Be2Cd2STe3 (#25) / PBEsol+D3(BJ) / hole mass (harmonic mean over directions): 0.258 m_e
HgZnSeTe (#156) / Stillinger-Weber (force field) / volume: 27.8 Å³/atom
SrBi2O6 (P-31m), +1.5% biaxial strain in the (10-10) plane / SCAN+rVV10 / calculated smallest direct gap: 1.829 eV
Mg2ZnIn (#65), on the lattice of Mg2AuIn / WC / density of states within about 0.2 eV of the Fermi level: 0.396 states/eV per atom